Calculated properties

## Y2MnSnO6 in R3, Bi substituting for Y (site 2 of 2), 1 in 8
HSE06 results
calculated widest gap near the Fermi level: 3.318 eV
calculated gap between filled and empty levels: 3.318 eV
net spin moment of the cell: 20 μB
largest spin moment on one atom: 4.563 μB

## Ti6In2O in Fm-3m, (111) surface plane, 9.5 Å thick film
HSE06 results
remark: doubtful: it includes the strain energy of another functional's geometry
surface energy: 2.12 J/m2

## Y3ZnGa2 in P-3m1, neutral vacancy on the yttrium sublattice (next to 7 Ga and 1 Zn), 36-atom host supercell
r2SCAN results
density of states within about 0.4 eV of the Fermi level: 0.558 states/eV per atom

## KCuTe in P6_3/mmc, (11-20) surface plane, 4.4 Å thick film
PBEsol results
surface energy: 0.36 J/m2

## In2GaAl3As6 in P1, Tl substituting for Ga, 1 in 4
HSE06 results
calculated widest gap near the Fermi level: 1.369 eV
calculated gap between filled and empty levels: 1.369 eV

## Sc3Ru2Ni in P4/mmm, (110) surface plane, 6.7 Å thick film
WC results
calculated band gap: 0.00 eV

## La4Cu4O4SSe3 in P4mm, neutral native sulfur interstitial, 32-atom simulation cell, with respect to the elemental phases
PET-MAD-S 1.6 (machine-learned potential) results
defect formation energy: 1.54 eV

## Co13Pd in Cm, neutral vacancy on the cobalt sublattice (site 1 of 13), 42-atom host supercell
PBEsol results
mean outward shift of the defect site's first shell of neighbours: -0.026 Å
largest shift of a host atom: 0.053 Å

## Ba2GaSnAs in P2_1/m, (100) surface plane, 7.5 Å thick film
HSE12s+SOC results
calculated band gap: 0.15 eV

## GeSi4C2 in Cm, As substituting for Si (site 5 of 8), 1 in 24
AM05 results
density of states within about 0.4 eV of the Fermi level: 0.196 states/eV per atom

## RbMnCl2Br in I4/mcm
PBEsol results
largest spin moment on one atom: 4.304 μB

## Fe2CoPt9 in P4/mmm, neutral Co vacancy, 48-atom cell
r2SCAN results
remark: not the ground state
density of states within about 0.4 eV of the Fermi level: 0.762 states/eV per atom
spin polarisation near the Fermi level: -16.43 %
largest spin moment on one atom: 3.578 μB

## Y3CuPd3Ga4 in Imm2
PET-MAD-S 1.6 (machine-learned potential) results
bulk modulus: 98 GPa

## FeCoHfSi2 in I-4m2, neutral Fe vacancy, 25-atom cell
r²SCAN+rVV10 results
density of states within about 0.4 eV of the Fermi level: 0.490 states/eV per atom

## Mg2GaGe in P2_1/m
PET-MAD-S 1.6 (machine-learned potential) results
energy of formation: -0.18 eV/atom

## Zn2SnSi2O8 in C2/m, neutral zinc-on-silicon antisite defect, 26-atom simulation cell, with respect to the elemental phases
r2SCAN results
defect formation energy: 6.16 eV

## Nb2Sn in I4/mmm, (001) surface plane, 4.5 Å thick film
MVS results
work function: 3.30 eV

## Sc2FeCo3 in P63/mmc
HSE06 results
remark: doubtful: it includes the strain energy of another functional's geometry
energy of formation: -0.21 eV/atom

## Y3CoAl3Sn2 in P-62m, (10-10) surface, 6.2 Å film
PBEsol+DMFT results
largest lasting moment of a d shell in the paramagnet: 0.218 μB
largest instantaneous moment of a d shell: 1.430 μB
mass enhancement of the quasiparticles: 1.116

## TiFeCuAl in F-43m, (110) surface plane, 8.3 Å thick film
rMS-RPBEl results
calculated band gap: 0.00 eV

## Nb3S in Pm-3n
r2SCAN results
energy of formation: -0.24 eV/atom

## Sr2Ga2Al in C2/m, (010) surface plane, 9.2 Å thick film
r2SCAN results
density of states within about 0.2 eV of the Fermi level: 0.621 states/eV per atom

## La2CoAlO6 in R-3, (11-20) surface plane, 5.4 Å thick film
EV93 results
remark: doubtful
electron affinity: 4.03 eV

## CoPtCuAl5 in P4mm, (110) surface plane, 6.0 Å thick film
HSE12s results
remark: doubtful: it includes the strain energy of another functional's geometry
surface energy: 1.29 J/m2